Calculated properties

r2SCAN predicts that TaTi3 (I4/mmm) has a resistivity times mean free path, ρλ (in the basal plane) of 6.683 10⁻¹⁶ Ω m² and a resistivity times mean free path, ρλ (along c) of 6.396 10⁻¹⁶ Ω m².
HSE06 predicts that W3MoC4 (Pmm2) has a density of states within about 0.2 eV of the Fermi level of 0.113 states/eV per atom.
PBE0 gives Cu2HgSnTe4 (I-42m) a calculated band gap of 1.0 eV.
r2SCAN predicts that InCdTi10 (C2/m, monoclinic) (uniaxial strain ∥ [100]: -1%) has a volume of 18 Å³ per atom.
HSE06 gives Ga2STe2 (Imm2, orthorhombic) a calculated band gap of 2.4 eV.
PBEsol gives MgCaSrTeO6 (Cm, monoclinic) a shear modulus (Hill average) of 62.79 GPa, a Young's modulus (Hill average) of 162.2 GPa, a highest zone-centre vibration of the computed cell of 737.5 cm⁻¹, a Poisson's ratio (Hill average) of 0.292, a longitudinal speed of sound in a polycrystal of 6.429 km/s and a transverse speed of sound in a polycrystal of 3.487 km/s.
PET-MAD-S 1.6 (machine-learned potential) gives Ti3WAl2 (P4/mmm) a formation energy of -0.3 eV per atom.
HISS gives LiRbTeBr6 (P312, trigonal) (remark: without LO-TO splitting) a highest zone-center phonon frequency of 254 cm⁻¹.